formula & symmetry & method & magnetic moment [μB per atom] \\
\hline
Rb₂MoF₇ & Pmn2₁ & r²SCAN+U & 0.1 \\
Ba₂PuO₂(PO₄)₂ & C2/m & DFT (r2SCAN) & 0.1 \\
KMg3(CO3)4 & R32 & DFT (r2SCAN) & 0.1 \\
Ni₃MoTe₄ & P-43m & DFT (r2SCAN) & 0.2 \\
TaVBr₆ & P-31m & r²SCAN+U+rVV10 & 0.0 \\
Li3Mn2Cl7 & Cmc21 & r²SCAN+U & 0.0 \\
CsCdCo2Br8 & R-3 & r²SCAN+U+rVV10 & 0.0 \\
TaV₂AuN & P4/mmm & DFT (r2SCAN) & 0.0 \\
Cr₂GeN & R-3m & DFT (r2SCAN) & 0.0 \\
CoNi₅Ga₂ & Pbam & DFT (r2SCAN) & 0.4 \\
Li₄CrF₆ & P2₁/c & r²SCAN+U & 0.0 \\
Mn2Ge & I4/mmm & DFT (r2SCAN) & 0.9 \\
CoPd12Sn3 & P4/mmm & DFT (r2SCAN) & 0.2 \\
V₇Co₆ & R-3m & DFT (r2SCAN) & 0.0 \\
CsCuMnBr₆ & P1 & r²SCAN+U+rVV10 & 0.3 \\
Zr₂CoSi & Amm2 & DFT (r2SCAN) & 0.0 \\
Rb3Na2CuF9 & P-3m1 & DFT (r2SCAN) & 0.2 \\
Li₄NiPd₃O₈ & C2/m & r²SCAN+U & 0.0 \\
CoSb₂F₁₂ & P-1 & r²SCAN+U+rVV10 & 0.0 \\
SrMo₃(BO₃)₄ & P1 & r²SCAN+U & 0.0 \\
MnH₂Cl₂ & C2/m & r²SCAN+U+rVV10 & 1.0 \\
Rb₄BiPu₃O₁₂ & I4/mmm & DFT (r2SCAN) & 0.2 \\
U₃MnSb₅ & P6₃/mcm & DFT (r2SCAN) & 1.3 \\
LaNi₃In₂ & P-62m & DFT (r2SCAN) & 0.1 \\
Ni₂MnTe₃ & C2/m & DFT (r2SCAN) & 0.4 \\
LaFeGe₃ & Cmmm & DFT (r2SCAN) & 0.0 \\
ordered LaCo₂Ge₀.₅Si₁.₅ & P4mm & DFT (r2SCAN) & 0.0 \\
K₂ReO₃ & P6₃/mcm & DFT (r2SCAN) & 0.0 \\
Ta₄VW₃ & Pmmm & DFT (r2SCAN) & 0.0 \\
V₃Mn₄Ga & Pmmm & DFT (r2SCAN) & 0.5 \\
C₂₄H₂₆Cr & P-1 & r²SCAN+rVV10 & 0.0 \\
MnFeGe & Pnma & DFT (r2SCAN) & 1.8 \\